DFT results

At the HSE06 level, CaZnP(0 0 1) (space group No. 12) (12.5-Å-thick slab) shows an electron affinity (EA) of 1.82 eV.
In experiments on TiO2 (phase not stated), the electron affinity is 3.9 eV. According to r²SCAN, brookite TiO2(0 1 0) (9.2-Å-thick slab) has an electron affinity (EA) of 5.26 eV.